DFT results

crystal	system	method	isotropic part of the nitrogen-14 hyperfine tensor [MHz]	¹⁴N anisotropic hyperfine constant b (A∥ = a + 2b) [MHz]	¹⁴N NQCC [MHz]	N↑ − N↓ in the atom's Voronoi cell [electrons]
β-silicon nitride	N interstitial (N_i), charge 0, spin 1/2, about Cs symmetry, nucleus: N with 3 Si at 1.71 to 1.74 Å, 2.73 Å from the atom with the most spin, mean of 2 alike	PBEsol on HSE06 geometries	5.86	0.83	-2.01	0.015